r2SCAN meta-GGA predicts that Ta2Co2In in P4/mbm has an interband ε$_{2}$ averaged over 800–2500 nm of 35.
r2SCAN meta-GGA gives lanthanum copper gallium germanide (La$_{2}$Cu$_{4}$GaGe$_{3}$) in P$\bar{4}$m2 an interband ε$_{2}$ averaged over 800–2500 nm of 24.
r2SCAN meta-GGA predicts that the Sc-Fe-Sn compound ScFe$_{6}$Sn$_{6}$ in P6/mmm has an interband ε$_{2}$ averaged over 800–2500 nm of 38.
r2SCAN meta-GGA predicts that the Zr-Ni-Rh-Pd compound ZrNiRhPd in Pmmm has an interband ε$_{2}$ averaged over 800–2500 nm of 18.
r2SCAN meta-GGA predicts that scandium copper germanide (Sc$_{3}$CuGe$_{3}$) in C2/m has an interband ε$_{2}$ averaged over 800–2500 nm of 32.
r2SCAN meta-GGA predicts that the Ti-Nb-In compound Ti$_{2}$NbIn in Cmcm has an interband ε$_{2}$ averaged over 800–2500 nm of 43.
r2SCAN meta-GGA gives CuAmOTe in P4/nmm an interband ε$_{2}$ averaged over 800–2500 nm of 7.6.
r2SCAN meta-GGA gives Zr$_{4}$TiSiSb$_{2}$ in I4/mcm an interband ε$_{2}$ averaged over 800–2500 nm of 37.
r2SCAN meta-GGA gives CaRuGe in P4/nmm an interband ε$_{2}$ averaged over 800–2500 nm of 21.
r2SCAN meta-GGA gives niobium carbide (Nb$_{4}$C$_{3}$) in R3m an interband ε$_{2}$ averaged over 800–2500 nm of 46.
r2SCAN meta-GGA gives Ti4AuSi4 in C2/m an interband ε$_{2}$ averaged over 800–2500 nm of 37.
r2SCAN meta-GGA gives rhombohedral PrAu3Al7 in R-3c an interband ε$_{2}$ averaged over 800–2500 nm of 26.
r2SCAN meta-GGA predicts that tetragonal ZrTaGe2Sb2 in P4mm has an interband ε$_{2}$ averaged over 800–2500 nm of 17.
r2SCAN meta-GGA predicts that the Cu-Au-In compound Cu$_{8}$Au$_{4}$In in Pmm2 has an interband ε$_{2}$ averaged over 800–2500 nm of 37.
r2SCAN meta-GGA gives the Sc-Rh-Pd-Sn compound Sc$_{3}$RhPd$_{2}$Sn$_{3}$ in P$\bar{6}$2m an interband ε$_{2}$ averaged over 800–2500 nm of 14.
r2SCAN meta-GGA gives NiGeP$_{3}$ in Cc an interband ε$_{2}$ averaged over 800–2500 nm of 23.
r2SCAN meta-GGA predicts that zirconium aluminum oxide (Zr$_{3}$AlO) in Cmcm has an interband ε$_{2}$ averaged over 800–2500 nm of 29.
r2SCAN meta-GGA predicts that palladium gold antimonide (Pd$_{6}$AuSb) in P4/mmm has an interband ε$_{2}$ averaged over 800–2500 nm of 48.
r2SCAN meta-GGA predicts that Pd$_{8}$Ge$_{2}$As in C2/m has an interband ε$_{2}$ averaged over 800–2500 nm of 28.
r²SCAN+rVV10 predicts that NiCo2Te6 in P-31m has an interband ε$_{2}$ averaged over 800–2500 nm of 27.
r²SCAN+rVV10 gives Nb2PdSe4S2 in C2/m an interband ε$_{2}$ averaged over 800–2500 nm of 8.7.
r²SCAN+rVV10 predicts that magnesium zirconium antimonide (MgZrSb$_{2}$) in Imm2 has an interband ε$_{2}$ averaged over 800–2500 nm of 22.
r2SCAN meta-GGA predicts that the Mg-Zr-In compound MgZrIn$_{2}$ in I4/mmm has an interband ε$_{2}$ averaged over 800–2500 nm of 26.
r2SCAN meta-GGA gives the Sc-Mg-Al compound Sc$_{2}$MgAl in P4/mmm an interband ε$_{2}$ averaged over 800–2500 nm of 28.
r2SCAN meta-GGA predicts that the Ba-Ni-Al compound BaNiAl$_{4}$ in Pmma has an interband ε$_{2}$ averaged over 800–2500 nm of 30.
r2SCAN meta-GGA gives yttrium ruthenium antimonide (Y$_{5}$Ru$_{2}$Sb) in I4/mcm an interband ε$_{2}$ averaged over 800–2500 nm of 35.
r2SCAN meta-GGA predicts that calcium copper phosphide (CaCu$_{4}$P$_{3}$) in P4/mmm has an interband ε$_{2}$ averaged over 800–2500 nm of 10.
r2SCAN meta-GGA predicts that Sr2Ga3Al4Sn in P-4m2 has an interband ε$_{2}$ averaged over 800–2500 nm of 21.
r²SCAN+rVV10 gives Zr2PTe2 in R-3m an interband ε$_{2}$ averaged over 800–2500 nm of 10.
r2SCAN meta-GGA predicts that ordered Sc$_{3}$AsSe$_{1.5}$S$_{0.5}$ in C2/m has an interband ε$_{2}$ averaged over 800–2500 nm of 11.
r2SCAN meta-GGA gives NiPd3Ge4 in Pm an interband ε$_{2}$ averaged over 800–2500 nm of 30.
r²SCAN+rVV10 gives Ba$_{3}$Pd$_{6}$Sb$_{2}$As in P$\bar{3}$m1 an interband ε$_{2}$ averaged over 800–2500 nm of 17.